bare Mo(110), ordered monolayer of C6H6O (R-OH → RO* + ½ H2, R = phenyl) by r2SCAN+rVV10 on rev-vdW-DF2 geometries (remark: not checked against measurements; a small difference, which magnifies errors; at one density or more, a ring has leant over, and binds through its carbons) => reaction energy per added molecule (on going from 3.58 to 4.09 per nm², negative if favourable) -3.2 eV, reaction energy per added molecule (on going from 4.09 to 4.77 per nm², negative if favourable) -1.1 eV
a-Si<sub>3</sub>N<sub>4</sub> with coverages of 4.3 nm⁻² for F and 4.3 nm⁻² for NH, etch step (*N)2(*NH)SiF + HF(g) + H2O(g) → (*N)(*NH)SiF2 + *NH + H2O(g) (HF breaking the Si-N back bond (to *N), with H2O as the proton's relay), site: Si, initial bonds: F 1.59 Å, N 1.69 Å, N 1.80 Å, N 1.84 Å, bond broken: 1.80 Å, cell area: 1.16 nm² by r2SCAN+rVV10 (remark: one patch of a glass that a learned potential made; one site of one small amorphous model; the surface is metastable, as it has a lower form) => highest occupied level of the slab (before the step, relative to vacuum) -6.24 eV, lowest unoccupied level of the slab (before the step, relative to vacuum) -2.20 eV, change in the cell's outward dipole (at the transition state, from the surface before the step) 0.40 e Å, Hirshfeld charge of the reacting N atom (at the transition state) -0.30 e
diamond-cubic Ge (Fd-3m), Bi-vacancy complex, most stable configuration of each charge state by HSE06 => change in formation energy at a hydrostatic volume change of -1.5% (charge -2, Fermi level at the valence band top) -35 meV, change in formation energy at a hydrostatic volume change of +1.5% (charge -2, Fermi level at the valence band top) 20 meV, change in formation energy at -2% biaxial strain in the (001) plane in the most favourable orientation (charge -2, Fermi level at the valence band top) -392 meV, change in formation energy at +2% biaxial strain in the (001) plane in the most favourable orientation (charge -2, Fermi level at the valence band top) -408 meV, change in formation energy at -1% strain under uniaxial stress along [110] in the most favourable orientation (charge -2, Fermi level at the valence band top) -186 meV, change in formation energy at +1% strain under uniaxial stress along [110] in the most favourable orientation (charge -2, Fermi level at the valence band top) -124 meV
reaction H<sub>2</sub>O* → OH* + H* on Ru(0001) precovered with 0.6 p-cymene per nm², 1.59 nm² cell, cymene: p-cymene by rev-vdW-DF2 (remark: this method missed its lab check on clean surfaces' barriers; the clean surface's cell may differ in width) => energy of the transition state less that on the clean surface, both relative to the gas -0.12 eV
amorphous In-Ga oxide (In:Ga = 2:1), Ga atom (bonded to 5 O at 1.83 to 2.29 Å), defect-free, quenched sample 5 by HSE06 on r2SCAN geometries (remark: such values missed their lab check; a learned potential made the glass) => quadrupole coupling C_Q of ⁷¹Ga 15.5 MHz
hydroxylated (-111) surface of monoclinic ZrO<sub>2</sub>, with 4.5 bridging OH per square nanometre, ordered monolayer of the aminosilane C22H49NSi (O-H* + R-SiMe2(NMe2) → O-SiMe2R* + HNMe2, R = octadecyl), 2.25 molecules per square nanometre, with 1 in the computational cell by rev-vdW-DF2 (remark: this kind of calculation missed its lab check; such changes were mostly too negative; includes a rearrangement of the surface) => change in work function on coating (the step in the vacuum level, with no band bending) 0.12 eV
m-HfO<sub>2</sub>(001), aminated, with bridging NH<sub>2</sub> and bridging OH densities of 3.8 and 3.8 per nm² respectively, band of the O-H stretch of hydrogen-bonded OH bonded to two Hf (the lower in wavenumber of 2 such; one mode per cell) at the reacting site after the step N-H* + MoO2Cl2 → N-MoO2Cl* + HCl, cell area 1.1 nm² by rev-vdW-DF2 (remark: not checked against measurements; the product may have lower forms) => infrared intensity (per cell, field normal to the surface) 1.2 km/mol
amorphous oxide with a metal composition of In:Ga:Zn = 2:3:1, In atom (bonded to 4 O; to 5 O without the defect; 2.72 Å from the defect) at an O vacancy (charge 0; the missing O was bonded to 2 In and 2 Ga; nearest metals Ga at 1.7 Å, In at 1.9 Å, Ga at 2.6 Å, In at 2.7 Å and Ga at 3.6 Å) by r2SCAN (remark: not checked against measurements; a learned potential made the glass; with the core hole its sign may differ) => initial-state In 1s binding-energy shift (relative to its element's mean in the defect-free film) 0.13 eV, initial-state In 1s binding-energy shift (relative to the same atom without the defect) 0.25 eV
substitutionally Te-doped InAlP<sub>2</sub> (P-4m2, 3.12% of P sites, 6.8×10²⁰ cm⁻³), ordered alloy supercell, periodic charge-neutral doping, pristine r2SCAN lattice constants by r2SCAN (remark: not checked against measurements; rough, as the carriers share unlike valleys) => mean linear lattice strain if the cell were freed 0.328 %, lattice strain along c if the cell were freed 0.650 %, lattice strain perpendicular to c if the cell were freed 0.167 %, linear lattice strain per dopant density 4.83 Å³, calculated change in the band gap from the dopants' lattice strain alone 0.001 eV
CuAu-I ordered InGaAs2 (P-4m2), Zn on Ga's site next to interstitial H, In and Ga in alternate (001) planes (the real alloy is mostly random), charge 0, atom: Zn with 3 As at 2.39 to 2.42 Å, part of the defect by HSE06 ΔSCF on r2SCAN geometries (remark: such values missed their lab check, which had only other elements; one k-point can split like atoms by about 0.3 eV) => core-level Zn 2p binding-energy shift (relative to Zn on Ga's site at charge -1) 0.72 eV
amorphous oxide with a metal composition of In:Ga:Zn = 3:2:1, Zn atom (bonded to 4 O at 1.91 to 2.15 Å), pristine, quenched model 3 by HSE06 on r2SCAN geometries (remark: such values missed their lab check; a learned potential made the glass) => quadrupole coupling C_Q of ⁶⁷Zn 30.5 MHz
the aqueous cleavage of the Ga-O bond of Ga(OH)2(H2O)-OSn(OH)3 (a cluster model of an oxide of In, Ga, Zn or Sn, such as IGZO or ITO) by HF2⁻, 3 further explicit waters, etchant at 1 mol/L, a path on which the metal first binds the new group by r2SCAN-D4/SMD//B3LYP-D4 (remark: this method missed its lab check; the metal has fewer neighbors than in many solids, so may react far more easily than its film; the metal may hold too few waters; ωB97M-V's barriers on metals are below measured ones; forms with a further bridge, which can be much lower, were left out) => Gibbs energy barrier at 25 °C (largest rise from the reactants or any minimum reached first) 38.7 kJ/mol, log10 of the Eyring rate per bond in s⁻¹ (25 °C, 1 mol/L of etchant) 6.0
NiSi<sub>2</sub> (nickel silicide) (Fm-3m), freestanding (111) thin film (t = 1.24 nm), 12 atomic planes, both surfaces ending in Si 0.78 Å above the adjacent Ni plane as cut, ordered N overlayer adsorbed on the upper surface at a coverage of 8 atoms nm⁻² by r2SCAN (remark: not checked against measurements; the adsorbed layer is unstable against desorbing as molecules) => adsorption energy per N atom (against ½ N2, negative if bound, without zero-point energy) 1.39 eV
rock-salt PbSe (Fm-3m), Ag interstitial, μ<sub>i</sub> = μ<sub>i</sub>(pure element) for every species by rev-vdW-DF2 with HSE06 band edges (remark: a lower state may be missing; not checked against measurements) => formation energy with Fermi level in mid gap 1.14 eV, most stable charge with Fermi level in mid gap 1 e
NiSi (Pnma), Al-N pair (Al on Si's site and N off-centre on a vacant Ni site), MnP type structure, 96-site supercell by r2SCAN (remark: not checked against measurements; may include binding to the vacancy beside N; the interaction reaches far, so further shells and periodic images may matter) => binding energy (of the most stable configuration found, positive if they attract) 0.412 eV
V<sub>2</sub>AlC (vanadium aluminum carbide) (P6<sub>3</sub>/mmc), bound B–vacancy pair, with the vacancy on the C site,, B coordinated by 6 V by RPBE on rescaled r2SCAN geometries (remark: not checked against measurements) => binding energy of interstitial B to the vacancy (positive if they attract, without zero-point energy) 3.45 eV, binding energy of interstitial B to the vacancy (positive if they attract, with zero-point energy from r2SCAN) 3.41 eV
OH-terminated amorphous InGaZnO<sub>4</sub> (6.9 OH nm⁻²), band of the bend of OH bonded to Ga (the higher in wavenumber of 2 such; one mode per cell) at the reacting site before the step O-H* + O-AlCl2* → (O)2AlCl* + HCl (earlier: AlCl3 monomer binds at O-H and loses Cl as HCl), cell area 1.2 nm² by rev-vdW-DF2 (remark: not checked against measurements; one small patch, and a learned potential made the glass; other bonds also changed, which the equation doesn't show) => infrared intensity (per cell, field normal to the surface) 24 km/mol
heavily beryllium-doped InAlP<sub>2</sub> (P-4m2) with 12.5% aluminum-site substitution (1.4×10²¹ cm⁻³), non-SOC calculation, ordered alloy host at its undoped r2SCAN lattice constants, periodic neutral impurity array by HSE06 on r2SCAN geometries (remark: this method missed its lab check) => optical effective mass of the holes 0.654 m_e, unscreened plasma energy 1.69 eV
zinc-blende GaP, Si replacing Ga next to O replacing P, charge +1, spin 1/2, about Cs symmetry, nucleus: Ga with 4 P at 2.36 to 2.38 Å, 3.8 Å from the atom with the most spin, mean of 2 alike by r2SCAN on HSE06 geometries (remark: this charge is never the stable one; the isotropic part lacks core polarization; in a test radical the isotropic part was over 25% off the all-electron value) => isotropic ⁶⁹Ga hyperfine coupling a 50.0 MHz, axial ⁶⁹Ga hyperfine coupling b (A∥ = a + 2b) 3.10 MHz
α-cristobalite SiO<sub>2</sub>(101) surface with 4.9 single silanol groups per nm², band of the bend of OH bonded to Hf and Si (mixed with the Si-O stretch of O bonded to Hf and Si; one mode per cell) at the reacting site before the step O-HfCl(OH)2* + H2O → O-Hf(OH)3* + HCl (earlier: HfCl4 binds at O-H and loses Cl as HCl, then H2O replaces the grafted group's Cl with OH, releasing HCl (twice)), cell area 1.6 nm² by rev-vdW-DF2 (remark: such values missed their lab check in r2SCAN+rVV10) => harmonic wavenumber 981 cm-1
reaction Ir(MeCp)(chd)* → Ir(MeCp)* + chd* on Ir(211) precovered with 7.7 O per nm², 1.82 nm² cell, chd: 1,3-cyclohexadiene by RPBE//rev-vdW-DF2 (remark: the barrier may be far too high, as the path may not begin at the reactant's lowest pose; any barrier to entering the layer is left out; DFT didn't follow the whole path; the top lies below the separated reactants or products) => energy of the transition state relative to the gas-phase reactant 0.40 eV
neutral hydrolysis of the Si–O bond in the Ti silicate model cluster SiF<sub>3</sub>-OTi(OH)<sub>3</sub> in water, alternative associative route rather than the lowest found, in neat water with 3 additional explicit waters by ωB97M-V/SMD//B3LYP-D4 (remark: this method missed its lab check; the metal has fewer neighbors than in many solids, so may react far more easily than its film; the metal may hold too few waters; forms with a further bridge, which can be much lower, were left out) => Gibbs energy barrier at 25 °C (largest rise from the reactants or any minimum reached first) 54.0 kJ/mol
reaction ScCp3* → Sc(cyclo[CCHCHCHCH])Cp2* + H* on Al/Sc-terminated Al3Sc(111) precovered with 6.9 CH3 per nm², surface cell area 2.03 nm² by harmonic transition-state theory on RPBE//rev-vdW-DF2 (remark: the surface itself rearranges; the layer rearranges into a higher form than its reference, and a lower one may exist; may be too fast, as any rise to the separated fragments isn't counted) => log10 of the reaction probability per collision from the gas (300 °C, if the layer doesn't block it) -28.4
Si<sub>2</sub>N<sub>2</sub>O-on-silicon system with (001) substrate orientation, N atom (bonded to 1 H at 1.02 Å and 2 Si at 1.75 Å; 4.6 Å from the defect's centre; 4.6 Å into the amorphous Si2N2O from the other interface) at an O vacancy (charge 0; 2.8 Å into the amorphous Si2N2O from the interface) in a stack by HSE06 ΔSCF (remark: atoms' shifts narrowly missed their lab check; one small model of the interface) => core-level N 1s binding-energy shift (relative to the mean line inside the amorphous Si2N2O without the defect) 0.58 eV
NbN (P-6m2), interstitial F, under 1 bar of F2, if no compound forms by r2SCAN+rVV10 on rescaled r2SCAN geometries (remark: not checked against measurements) => log10 of the solubility in F atoms per host atom (100 °C) -10.5, log10 of the solubility in F atoms per host atom (400 °C) -8.1, log10 of the solubility in F atoms per host atom (800 °C) -7.0
first transition state for cleavage of the Si–O bond in the SiO<sub>2</sub> cluster model SiF<sub>3</sub>-OSi(OH)<sub>3</sub> by OH⁻ in aqueous solution, 6 further explicit waters, etchant at 1 mol/L, associative path; at this point: Si-O forms by ωB97M-V/SMD//B3LYP-D4 => Si-O Wiberg bond order (bond to the leaving group) 0.81, intrinsic atomic orbital charge on the central Si 2.10 e, intrinsic atomic orbital charge on the leaving O -1.02 e, Si-O Wiberg bond order (forming bond) 0.08
water attack on SiH(SiH<sub>3</sub>)<sub>2</sub>-H (a cluster analogue of silicon) with Si–H bond rupture in aqueous media, extra explicit H2O: 6, medium: pure water, mechanism: associative by r2SCAN-D4/SMD//B3LYP-D4 (remark: this method missed its lab check; in ωB97M-V/SMD it lies below a neighboring minimum, so is no barrier from that side) => Gibbs energy of the first transition state relative to the separated reactants (Si-O forms and 2 H transfers, 25 °C) 89.9 kJ/mol
In-Zn-O in the amorphous phase (In:Zn at. ratio 1:3), O atom (bonded to 1 In and 3 Zn; 3.00 Å from the defect) at an O vacancy holding one H (charge -1; as H on metal; the missing O was bonded to 1 In and 3 Zn; nearest metals In at 1.5 Å, Zn at 1.8 Å, Zn at 1.9 Å, Zn at 2.2 Å and In at 3.3 Å) by LAK on r2SCAN geometries (remark: such values missed their lab check; a learned potential made the glass; it may ionize in a larger cell; metals trap two of the electrons, and in HSE06 such forms are almost never as stable as charge +1) => quadrupole coupling C_Q of ¹⁷O -2.48 MHz
Zn at the Σ9 (114)[1-10] symmetric tilt grain boundary in bcc W, one solute atom per 0.85 nm² by r2SCAN (remark: not checked against measurements) => free-surface segregation energy from a substitutional site in bulk W (negative if bound) (solute left where the cleavage finds it) -2.35 eV
4H-SiC (P63mc), Nb on Si's site, 4H polytype, charge -1, spin 1, on the quasi-cubic site of Si, about C3v symmetry, nucleus: Nb with 5 C at 2.08 to 2.78 Å, part of the defect and with the most spin by HSE06 (remark: not checked against measurements) => quadrupole coupling eQVzz/h of ⁹³Nb -23.6 MHz, field-gradient asymmetry η 0.00
BaSnO3 (Pm-3m), (100) surface, cubic perovskite structure, 16.5 Å slab, relaxed in the 1×1 cell, cut between atomic planes 2.07 Å apart, with Ba and O outermost on one side and Sn and O on the other, on the side cut with Sn and O outermost, for the O atom 2.04 Å below the outermost atom by r2SCAN (remark: may depend on the slab's thickness) => outward displacement from the bulk site 0.00 Å, lateral displacement from the bulk site 0.00 Å, Bader charge -1.37 e, shortest O-Sn distance 2.023 Å
gaseous InHFCl, name: chlorofluorohydridoindium by G0W0@ωB97X-D3(BJ)//ωB97X-D3(BJ) => binding energy of occupied level 1 (counted from the highest, with levels of like energy grouped) 11.8 eV